Formula, Symmetry, System, Theory, Remark, Result, experiment
ordered Ga0.75Al0.25As0.875Sb0.125, Pmm2, "selenium dopant on an arsenic site (Se_As) (site 3 of 4), 1 in 14", r2SCAN+rVV10+SOC, doubtful: it includes the strain energy of another functional's geometry, substitution energy E_sub 0.68 eV, -
SiO2 (silica), P21/c, "boron dopant on a silicon site (B_Si) (site 3 of 4), 1 in 16", hybrid DFT (HSE06), -, calculated widest DOS gap near the Fermi level EF 5.623 eV; calculated ε(lowest unoccupied) − ε(highest occupied) 1.772 eV; cell spin magnetic moment 1 Bohr magnetons; maximum local spin moment 0.375 Bohr magnetons, undoped SiO2 (phase not stated): band gap 9.0 eV (indirect)
MnTe2 (manganese ditelluride), Cmcm, "neutral tellurium self-interstitial (Te_i), 24-atom cell", vdW-DF2, -, DOS within ~0.4 eV of EF 0.497 states/eV per atom; spin polarization near the Fermi level 1.78 %; cell spin magnetic moment 2.26 Bohr magnetons; maximum local spin moment 3.159 Bohr magnetons, -
AgIn3Sn2S8 (silver indium tin sulfide), R3m, "bismuth dopant on a tin site (Bi_Sn) (6-fold site), 1 in 4", PET-OMAD-S (machine-learned potential), -, substitution energy E_sub -0.02 eV, -
MgWPd6 intermetallic, P4/mmm, "neutral magnesium-on-tungsten antisite defect (Mg_W), 32-atom cell, from the pure elements", PET-OMAD-S (machine-learned potential), -, formation energy E_f -1.92 eV, -
β-W-type InNb3, -, "zirconium dopant on a niobium site (Zr_Nb), 1 in 24", PET-OMat-S (machine-learned potential), -, substitution energy E_sub -0.20 eV, -
Mo2AlC (molybdenum aluminum carbide), R3m, "(11-20) surface, 9.0 Å film", HISS, -, electron work function 3.81 eV, -
VTe2H, R3m, "ultrathin sheet, 1 layer", DFT (r2SCAN), -, calculated band gap 1.07 eV, -